First-principles data

According to r2SCAN, the (21-31) surface plane of AlCo4Ge3 in R3 has a surface energy of 1.65 J m-2.
According to r2SCAN, the (120) surface of YMg7 in Cmcm has a surface energy of 0.75 J m-2.
At the r2SCAN+rVV10 level, the (-111) surface plane of HgPb7Cs8Br24 in P-1 (remark: perhaps lowered by a distortion) shows a surface energy of 0.29 J m-2.
At the r2SCAN level, the (001) surface plane of GaMoW2 in P4/nmm shows a surface energy of 0.86 J m-2.